When Zn₂P₂Se₆ (C2/m, No. 12) is calculated with r2SCAN meta-GGA, the effective mass of electrons is 0.24 m_0. We ran isotropic Eliashberg theory in r2SCAN on Nb₁₂AlSiSb₂ (Fm-3, No. 202) and found that its r2SCAN superconducting transition temperature from isotropic Eliashberg theory is 16.5 K. When YRh₂Zn₃ (Pmma, No. 51) is calculated with DFT (PBEsol), the E_f is -0.5 eV per atom. We ran r2SCAN meta-GGA on Mg7Zn2Te3O18 (C2/c) and found that its ρ is 4.86 g/cc and its cohesive energy Ec is 4.57 eV per atom. When Tl₂ZnGeTe₄ (I-42m, No. 121) is calculated with r2SCAN meta-GGA, the ε_inf is 12.61. We ran r2SCAN meta-GGA on HfTiO₄ (Pca2₁, No. 29) and found that its magnetic moment is 0.0 Bohr magnetons per atom. We ran r2SCAN+rVV10 on Ta₂OsPdSn₂ (P-4m2, No. 115) and found that its E_f is -0.3 eV per atom. We ran r2SCAN meta-GGA on TiGa₂Si (I4/mmm, No. 139) and found that its E_f is -0.3 eV per atom. We ran HSE06 hybrid DFT on CuBeGe₂SiAs₅ (P1, No. 1) and found that its volume is 21 Å³ per atom. We ran r2SCAN+rVV10 on SrY2Se4 (P2/m) and found that its volume is 30 Å³ per atom. When Li₂GeF₆ (P-31m, No. 162) is calculated with r2SCAN+D4, the E_f is -3.0 eV per atom. We ran DFT (PBEsol) on CaC2-type LaC₂ and found that its ρ(300 K) is 15 uOhm cm. We ran r2SCAN, from the optical spectrum on Hf₂InB₂ (P-6m2, No. 187) and found that its free-carrier plasma frequency ωp is 4.10 eV. We ran r2SCAN meta-GGA on Tc₂RuC (P-6m2, No. 187) and found that its magnetic moment is 0.0 Bohr magnetons per atom. We ran r2SCAN+rVV10 on CsCuBr4 (I4/mcm) and found that its ρ is 3.90 g/cc, its formation energy ΔEcp relative to the most competing phases is 137 meV per atom and its cohesive energy Ec is 2.60 eV per atom. We ran r2SCAN, averaged at 300 K on Ga₂GeI₈ (C2/m, No. 12) and found that its mean hole effective mass mh* is 1.46 m_0.